| Formula | Symmetry | System | Theory | Result |
|---|---|---|---|---|
| zircon-type lutetium arsenate(100) slab | - | top layer O, then LuAsO$_2$ | r²SCAN | outward relaxation of surface O atoms relative to the slab center -0.01 Å |
| Ba2RhPdIn6 | Immm | (011) surface, ending in half a plane of Pd over Ba | r²SCAN | outward relaxation of surface Pd atoms relative to the slab center -0.76 Å |
| monoclinic Y$_2$Rh$_2$In$_3$(001) slab | C2/m, monoclinic | top layer In, then Y | r²SCAN | outward relaxation of surface In atoms relative to the slab center -0.16 Å |
| trigonal AgScSe$_2$(10$\bar{1}$2) slab | P$\bar{3}$m1, trigonal | top layer Se, then AgSc | r²SCAN | outward relaxation of surface Se atoms relative to the slab center 0.04 Å |